Task: estimate the PBEsol on r2SCAN+rVV10 geometries result for a free-standing (100) film of 8 cation layers cut from anatase (I41/amd) TiO2 (2×1 cell, with 2 × (O replaced by 2 F) on each face per 72 Å² cell) (remark: not checked against measurements; these methods wrongly put other TiO2 phases below rutile).
Answer: energy relative to the bulk rutile (P42/mnm) phase and free HF and H2O at 0 K -56.2 meV per cation and energy of the crystal that it was cut from relative to the bulk rutile (P42/mnm) phase -63.4 meV per cation